Calculated properties

At the rev-vdW-DF2 level, the decomposition of chemisorbed or physisorbed HfHCl to surface-bound HfCl and H on Hf/N-terminated HfN(100) shows a Hf-H distance in the transition state (breaking bond) of 3.35 Å, a magnitude of the transition state's imaginary frequency (rigid slab) of 343 cm-1, a net Bader charge on the adsorbate in the transition state of -0.55 e and a zero-point correction to the forward barrier of -0.07 eV.